First-principles data

crystal & space group & system & method & remark & result \\
\hline
bismuth nickel hafnium oxide (Bi$_2$NiHfO$_6$) & #14 & - & r2SCAN+U+rVV10 & - & average volume per atom 12.7 A^3/atom \\
CuMg2InTe4 & I-42m & light: 638, lifetime: 1, gap: HSE06, bands: semilocal & a photovoltaic cell's simulation (drift-diffusion, with HSE06's gap and AMSET on r2SCAN's bands) & - & monochromatic cell efficiency η at 638 nm 48.5 %; Voc (638 nm laser) 1.17 V; short-circuit current density J$_{sc}$ normalized to laser irradiance at 638 nm 493 mA/W; fill factor (FF) under a 638 nm laser 84 % \\
Mn$_2$FeOs intermetallic & #123 & (212) facet & r2SCAN meta-GGA & - & surface energy σ 2.41 J/m² \\
Cs2Ag2PaTe4 & C222 & - & the RPA on the spins' coupling (on r2SCAN+U's orbitals) & too small to rank the orders & RPA energy difference ΔE = E(AFM) − E(FM) 0.0 meV per magnetic atom \\
Ba$_5$GeN$_2$ & #190 & - & r2SCAN meta-GGA & - & formation energy per atom -0.61 eV/atom \\
FeAgAl$_2$ intermetallic & #129 & - & r2SCAN meta-GGA & - & largest site-resolved magnetic moment 1.08 Bohr magnetons; magnetic polarization J 0.00 T; abs((N_↑ − N_↓)/(N_↑ + N_↓)) at E$_F$ 0.00 %; magnetic energy difference ΔE = E$_{other}$ − E$_{FM}$ (lowest-energy other order) -16 meV per magnetic atom \\
Nb$_2$CoPd$_9$ intermetallic & #139 & double counting: fixed, bands: r2scan, kelvin: 600 & r2SCAN+DMFT at 600 K with a fixed double counting, paramagnetic & - & PM-state E$_{gap}$ (DMFT) 0.0 eV; largest long-time local moment (z component, paramagnetic DMFT) 1.81 Bohr magnetons; maximum root-mean-square z component of the instantaneous local moment in DMFT 1.93 Bohr magnetons \\
manganese molybdenum oxide (Mn$_2$MoO$_6$) & #136 & - & r2SCAN+U & - & calculated E$_{gap}$ 1.20 eV \\
indium ruthenium oxide (In$_2$RuO$_5$) & #62 & - & r2SCAN meta-GGA & - & magnetic moment per atom 0.00 μB/atom \\
lithium niobium oxide (LiNb$_2$O$_5$) & #63 & - & r2SCAN meta-GGA & - & largest transfer integral within the frontier d-band manifold 0.423 eV; on-site energy spread within the frontier d manifold 0.53 eV; energy width W of the d bands nearest the Fermi level 2.91 eV; dimension of the network formed by the dominant hoppings t$_{ij}$ 2 \\
TcCo$_2$Pt intermetallic & #63 & - & DFT (PBEsol) & - & G-modulus 119 GPa; Young's modulus 312 GPa \\
yttrium manganese indium oxide (YMnInO$_5$) & #8 & - & r2SCAN+U & the magnetic order is undecided & largest site-resolved magnetic moment 2.74 Bohr magnetons; magnetic polarization J 0.37 T; magnetic energy difference ΔE = E$_{other}$ − E$_{FM}$ (lowest-energy other order) 0.0 meV per magnetic atom \\
silver iridium oxide (Ag$_2$Ir$_2$O$_5$) & #10 & - & r2SCAN meta-GGA & - & magnetic moment per atom 0.00 μB/atom \\
technetium nickel silicide (TcNiSi$_2$) & #62 & - & r2SCAN meta-GGA & - & average volume per atom 12.8 A^3/atom \\
platinum antimonide (Pt$_3$Sb) & #139 & - & HSE06 with spin-orbit coupling & - & HSE06 energy gap without minus with spin-orbit interaction 0.00 eV \\
calcite-type ScBO3 & R-3c & - & HSE06 hybrid DFT & - & calculated smallest direct gap 6.30 eV \\